- copper-containing Σ = 3 (111)[1-10] symmetrical tilt (coherent twin) boundary in face-centred cubic Ir, substitutional (Ir replaced), solute loading 3.12 atoms per nm²: PBEsol with spin–orbit coupling + Landauer transport (remark: the same calculation in r2SCAN missed its lab check on pure metals' clean boundaries; may not be converged) solute-induced increase in specific grain boundary resistance 0.211 fΩ m², RA product 0.349 fΩ m², 1 − T̄ (T̄ = mean electron transmission probability) 38.7 %, area-normalised Landauer conductance, G/A 1.110 ×10¹⁵ S/m²
- Sc at the (10-12)[1-210] symmetric tilt grain boundary in hcp Ru, substitutional (Ru replaced), solute loading 1.46 atoms per nm²: r²SCAN + Landauer transport (remark: this method missed its lab check on pure metals' clean boundaries; may not be converged) solute-induced increase in specific grain boundary resistance 0.024 fΩ m², RA product 0.568 fΩ m², 1 − T̄ (T̄ = mean electron transmission probability) 49.8 %, area-normalised Landauer conductance, G/A 0.8759 ×10¹⁵ S/m²
- P at the Σ3 (111)[1-10] symmetric tilt grain boundary (coherent twin) in fcc Rh, substituting for Rh, 1.33 solute atoms per nm²: r²SCAN + Landauer transport (remark: this method missed its lab check on pure metals' clean boundaries; may not be converged) solute-induced increase in specific grain boundary resistance 0.0823 fΩ m², RA product 0.156 fΩ m², 1 − T̄ (T̄ = mean electron transmission probability) 25.7 %, area-normalised Landauer conductance, G/A 1.645 ×10¹⁵ S/m²
- Al substituting for Ni at the asymmetric 35.4° grain boundary (1 -4 1)/(-11 -4 5) (Σ27) in CsCl-type NiAl, lowest arrangement found, 7.66 antisite atoms per nm²: PBEsol + Landauer transport (remark: the same calculation in r2SCAN missed its lab check on pure metals' clean boundaries; includes any change in the boundary's own structure; may depend on the cell's size) solute-induced increase in specific grain boundary resistance 0.491 fΩ m²
- oxygen impurity at a Σ13 (320)/[001] symmetric tilt grain boundary in face-centered cubic copper, solute in interstitial positions, 1.45 per nm² of boundary area: r²SCAN + Landauer transport (remark: this method missed its lab check on pure metals' clean boundaries; may not be converged) solute-induced increase in specific grain boundary resistance 0.164 fΩ m², RA product 0.282 fΩ m², 1 − T̄ (T̄ = mean electron transmission probability) 24.7 %, area-normalised Landauer conductance, G/A 0.8773 ×10¹⁵ S/m²
- O-doped Σ11(332)[1-10] symmetric tilt grain boundary in bcc Mo, solute in interstitial positions, 4.3 per nm² of boundary area: PBEsol + Landauer transport (remark: the same calculation in r2SCAN missed its lab check on pure metals' clean boundaries; may not be converged) solute-induced increase in specific grain boundary resistance 0.359 fΩ m², RA product 1.24 fΩ m², 1 − T̄ (T̄ = mean electron transmission probability) 60.8 %, area-normalised Landauer conductance, G/A 0.4884 ×10¹⁵ S/m²
- chlorine replacing ruthenium at a Σ5 (310)[001] symmetrical tilt boundary in CsCl-structured RuAl, with 3.55 solute atoms per square nanometre: PBEsol + Landauer transport (remark: the same calculation in r2SCAN missed its lab check on pure metals' clean boundaries) solute-induced increase in specific grain boundary resistance 0 fΩ m², RA product 2.23 fΩ m², 1 − T̄ (T̄ = mean electron transmission probability) 74.6 %, area-normalised Landauer conductance, G/A 0.3340 ×10¹⁵ S/m²
- Ag_Cu substitution at the (101)[010] STGB in θ-CuAl2, with 1.08 solute atoms per square nanometre: LAK + Landauer transport (remark: the same calculation in r2SCAN missed its lab check on pure metals' clean boundaries; a lower structure of the clean boundary exists; may not be converged) solute-induced increase in specific grain boundary resistance -0.006 fΩ m², RA product 0.671 fΩ m², 1 − T̄ (T̄ = mean electron transmission probability) 39.1 %, area-normalised Landauer conductance, G/A 0.5827 ×10¹⁵ S/m²
- interstitial O at the (113) twin boundary of C54-TiSi2, 1.4 nm⁻² solute, setting a < b < c: PBEsol + Landauer transport (remark: the same calculation in r2SCAN missed its lab check on pure metals' clean boundaries; may not be converged) solute-induced increase in specific grain boundary resistance 0.25 fΩ m², RA product 1.91 fΩ m², 1 − T̄ (T̄ = mean electron transmission probability) 53.4 %, area-normalised Landauer conductance, G/A 0.2800 ×10¹⁵ S/m²
- Σ5 (210) symmetric tilt grain boundary about the [001] axis in L12 Al3Sc, with Ru substituting for Al, with 2.68 solute atoms per square nanometre: LAK + Landauer transport (remark: the same calculation in r2SCAN missed its lab check on pure metals' clean boundaries; may not be converged) solute-induced increase in specific grain boundary resistance 1.08 fΩ m², RA product 2.64 fΩ m², 1 − T̄ (T̄ = mean electron transmission probability) 60.3 %, area-normalised Landauer conductance, G/A 0.2281 ×10¹⁵ S/m²
- MnP-type NiSi (2 -3 5)/(-1 0 -1) asymmetric 104° grain boundary doped with interstitial carbon, site at rank 133 of 147 in descending stability according to a machine-learned interatomic potential, solute atoms per area 0.79 nm⁻²: PBEsol + Landauer transport (remark: the same calculation in r2SCAN missed its lab check on pure metals' clean boundaries; may depend on the cell's size; may not be converged) solute-induced increase in specific grain boundary resistance 0.24 fΩ m², RA product 2.09 fΩ m², 1 − T̄ for electrons incident from the (2 -3 5) grain (T̄ = mean transmission probability) 54.2 %, 1 − T̄ for electrons incident from the (-1 0 -1) grain (T̄ = mean transmission probability) 57.7 %, area-normalised Landauer conductance, G/A 0.2673 ×10¹⁵ S/m²
- interstitial F at the Σ11 (113)[1-10] symmetric tilt grain boundary in fluorite CoSi2, with 2.13 solute atoms per square nanometre: r²SCAN + Landauer transport (remark: this method missed its lab check on pure metals' clean boundaries; may not be converged) solute-induced increase in specific grain boundary resistance -0.28 fΩ m², RA product 1.71 fΩ m², 1 − T̄ (T̄ = mean electron transmission probability) 57.8 %, area-normalised Landauer conductance, G/A 0.3386 ×10¹⁵ S/m²